First-principles data

formula	symmetry	system	theory	result
CoMoP₂	P6₃/mmc	(112̄0) slab, slab thickness = 8.2 Å	DFT-r2SCAN	mean nearest-neighbor separation 2.231 angstrom; slab thickness d between the centres of the outermost atoms 6.739 angstrom; minimum atomic pair distance r_min 2.106 angstrom
ReOF₂	C2/m	ultrathin sheet, 1 ML	r2SCAN+rVV10	mean nearest-neighbor separation 1.878 angstrom; out-of-plane distance between the outermost atoms 4.556 angstrom; unit cell dimension a 3.709 angstrom; unit-cell parameter b 5.442 angstrom